amorphous InGaZnO4 (cooled at 3 K/ps), O atom (neighbours Zn at 1.96 Å (which has 4 O), Zn at 2.02 Å (4 O), Zn at 2.09 Å (4 O), In at 2.20 Å (6 O)), defect-free, quenched sample 7; r²SCAN ΔSCF (remark: not checked against measurements; a learned potential made the glass); O 1s core-level binding energy shift relative to the O average in the defect-free film: -0.10 eV